Computed values

[DFT (PBEsol)] Nb2W3 in I4/mmm: basal-plane ρλ = 7.397 10⁻¹⁶ Ω m², ρ_0 × λ (∥ c) = 9.406 10⁻¹⁶ Ω m², ν (Hill average) = 0.321, longitudinal wave velocity of the polycrystalline aggregate = 5.182 km s⁻¹, transverse sound velocity v_t of the polycrystalline aggregate = 2.663 km s⁻¹, Debye temperature derived from elastic moduli = 350.2 K
[DFT (PBE)] zinc-blende cadmium sulfide, under 2 GPa: electron band mass = 0.12 m_e; vs measured: CdS (wurtzite, P63mc) at ambient pressure: electron mass 0.21 m_e (300 K)